Calculated properties

In experiments on unstrained CdS (P63mc), the band gap is 2.42 eV (bulk). Calculations on wurtzite CdS (P63mc) (+4.5% shear strain between [0001] and [11-20]) with r²SCAN yield a calculated Eg of 1.55 eV.
With HSEsol, we obtain for KNaSrCaI6 (R3) (+2% uniaxial strain along [11-20], other dimensions held) a calculated Eg of 4.84 eV.
Calculations on ordered In0.25Ga0.75P (P3m1, No. 156) (biaxially strained by -3% in the (10-10) plane, cell otherwise fixed) with rev-vdW-DF2 yield an electron effective mass m* of 0.18 m₀.
With MACE-MPA-0 (machine-learned potential), we obtain for ordered Mg0.25Cd0.75Te (P21/m, No. 11) a formation enthalpy of -0.43 eV atom⁻¹.
With HSE06, we obtain for Sc2CuO4 (I4/mmm, No. 139) a calculated Eg of 0.00 eV.
Calculations on C5H4N2O3Se2 (P-1, No. 2) with HSE06+D3 yield a V/N of 12.1 Å³/atom.
Calculations on C6H12N3OP (R3m, No. 160) with MS1 yield a harmonic average of the effective mass of holes over crystal directions of 2.068 m₀.
Calculations on TiCo (Pm-3m, No. 221) with PBEsol+SOC yield a density of states N(E) averaged over approximately EF ± 0.2 eV of 1.171 states/eV per atom, a maximum local spin moment of 0.691 μB and a highest atom-resolved orbital moment mL in absolute value of 0.026 μB.
With LDA, we obtain for MgHg5Se6 (R32, No. 155) a V/N of 27.0 Å³/atom.
Calculations on SrPbMgH6 (P3m1, No. 156) (lattice parameters set to BaSrMgH6 values) with N12 yield an elastic stiffness constant C33 of 45.84 GPa, an elastic stiffness constant C44 of 20.70 GPa, a Poisson's ratio from the Hill-averaged bulk and shear moduli of 0.112, an isotropic aggregate VP of 3.311 km/s, a transverse acoustic velocity vT in polycrystalline form of 2.188 km/s and an elastic Debye temperature θD of 306.4 K.
With PET-OMAD-S (machine-learned potential), we obtain for AlAsS2 (P2/c, No. 13) a lowest zone-centre optic mode frequency (negative when imaginary) of -123.1 cm⁻¹.
With rev-vdW-DF2, we obtain for B5H9 (I4mm) an electron effective mass m* of 1.08 m₀.
Calculations on InB3N4 (Cm) with HSE06 yield a calculated Eg^dir of 1.441 eV.
Calculations on Pb3CdSSe3 (Imm2, No. 44) (+2% strain along the [100] axis, no transverse cell relaxation) with r2SCAN+rVV10 (remark: doubtful) yield an electron effective mass m* of 0.19 m₀.
With vdW-DF2, we obtain for Cd3ZnSTeSe2 (Amm2, No. 38) a formation enthalpy of -0.58 eV atom⁻¹.
Calculations on MnFe7 (Im-3m, No. 229) with MEAM (force field) yield a V/N of 11.8 Å³/atom.
Calculations on Mg2ScBiO6 (R3, No. 146) with r²SCAN yield a bulk modulus K of 153 GPa.
Calculations on Co2PtPd (P4/mmm, No. 123) (+1% strain along the [001] axis, no transverse cell relaxation) with r²SCAN yield a total magnetic moment per atom of 1.20 μB/atom.
With r²SCAN, we obtain for Cu5In2 (Cccm, No. 66) a V/N of 14.5 Å³/atom.
With r²SCAN, we obtain for Ni9AlSn2 (P4/mmm, No. 123) a calculated Eg of 0.00 eV.
Calculations on CsRbMgI4 (Cmmm, No. 65) with PBEsol yield a maximum zone-centre phonon frequency ω_max of the modelled cell of 228.5 cm⁻¹ and a total-energy difference E − E(ordered I4mm) of 0.020 meV atom⁻¹.
Calculations on CrRu2MgZn (Pmmn, No. 59) with r²SCAN yield a density of states N(E) averaged over approximately EF ± 0.4 eV of 0.683 states/eV per atom.
With MGGAC, we obtain for In4GeS3 (I4/mmm, No. 139) (pressure: 0.5 GPa) a density of states N(E) averaged over approximately EF ± 0.2 eV of 0.259 states/eV per atom.
With MS2, we obtain for Ba2TlPCl2 (P-6m2, No. 187) (under biaxial strain of +3% in the (0001) plane) a V/N of 36.2 Å³/atom.
Calculations on Ti2Fe2Rh2SiAl (P-4m2, No. 115) (lattice parameters set to Ti2Fe2Rh2GaAl values) with PET-OMat-S (machine-learned potential) yield a modulus of rigidity (Hill average) of 87.07 GPa, an E_Hill of 226.9 GPa, an elastic stiffness constant C11 of 316.1 GPa, an elastic stiffness constant C12 of 115.5 GPa, an elastic stiffness constant C13 of 144.6 GPa and an elastic stiffness constant C33 of 284.7 GPa.
Calculations on GaSc3N3As (P3m1, No. 156) with LDA yield a V/N of 15.4 Å³/atom.
With HSE06, we obtain for LaTiTaO6 (P-31c) a calculated Eg of 5.26 eV.
With rev-vdW-DF2, we obtain for InSb3S2Te4 (Pm, No. 6) (under biaxial strain of -2% in the (001) plane) a V/N of 29.4 Å³/atom.
With MS-B86bl, we obtain for Ca2SiS4 (P21/m, No. 11) (lattice parameters set to Sr2SiS4 values) an electron effective mass m* of 0.93 m₀.
As measured, Al0.4Ga0.6As (alloy, F-43m) has a band gap of 1.92 eV (film, 296 K, band-edge photoluminescence peak energy, composition by AES). Calculations on ordered Al0.4Ga0.6As (Imm2, No. 44) with evGW0@r2SCAN (remark: doubtful: differences from other cells or methods may come from unequal k-meshes, smearings or other settings) yield a calculated Eg^dir of 1.921 eV.
With PBEsol, we obtain for CuVO3 (Im-3, No. 204) (under biaxial strain of -3% in the (001) plane) a V/N of 8.9 Å³/atom.
Calculations on Bi2Sb2STe5 (P2/m, No. 10) with r²SCAN yield a harmonic average of the effective mass of holes over crystal directions of 0.113 m₀.